Simulation summary

* orthorhombic Zr4AlN2 (Cmcm), nitrogen self-interstitial (N_i): r²SCAN interstitial nitrogen binding energy 2.29 eV, volume change on inserting one N atom 2.1 Å³, N-induced change in net cell magnetic moment (one atom added) 0.00 μ_B